We ran PET-OMAD-S (machine-learned potential) on Hf₂RuN₃ (Immm, no. 71) and found that its volume per atom is 10.8 A^3/atom. We ran HSE on Cd₄Mg₂STe₅ (P3m1, no. 156) and found that its calculated VBM–CBM gap is 1.70 eV. When Cs₂GaCl₅ (I4mm, no. 107) is calculated with r2SCAN+D4, the ε_s is 4.9. When Pb₂Zn₃S₃Se₂ (R3m, no. 160) (on the lattice of Hg2Zn3S3Se2) is calculated with PET-MAD-S 1.6 (machine-learned potential), the lowest q = 0 optical phonon frequency ν_opt (minus sign if imaginary) is -47.57 1/cm.